Calculated properties

HISS gives a C vacancy with added 3 H near the interface of SiO2 on the polar faces of 4H-SiC (3.8 Å into the 4H-SiC from interface 1, the Si face, (0001), of 4H-SiC against SiO2) (remark: one site in one model; shallow levels aren't counted) a q(EF = E_VBM), 4H-SiC of 3 e and a defect charge state with the Fermi level at the conduction band edge of 4H-SiC of -1 e.